First-principles data

compound	case	method	remark	initial-state Ga 1s binding-energy shift (relative to its element's mean in the defect-free film) [eV]	initial-state Ga 1s binding-energy shift (relative to the same atom without the defect) [eV]
amorphous InGaZnO4 (cooled at 3 K/ps)	Ga atom (bonded to 4 O; 3.78 Å from the defect) at an O vacancy holding one H (charge +1; as H on metal; the missing O was bonded to 3 In and 1 Zn; nearest metals Zn at 2.0 Å, In at 2.0 Å, In at 2.7 Å, In at 3.1 Å and Ga at 3.3 Å)	DFT (r2SCAN)	not checked against measurements; a learned potential made the glass; without the cell's charged background, about 0.2 eV higher per unit of positive charge; with the core hole its sign may differ	-0.05	0.01